First-principles data

Q: What does HSE06 on r²SCAN geometries give for an O atom (bonded to 3 Ga at 1.88 to 1.90 Å) in a-In–Ga–Zn–O with cation ratio In:Ga:Zn = 1:4:1 (pristine structure from quench run 6) (remark: such values missed their lab check; a learned potential made the glass)?
A: The oxygen-17 quadrupolar coupling C_Q is 6.43 MHz.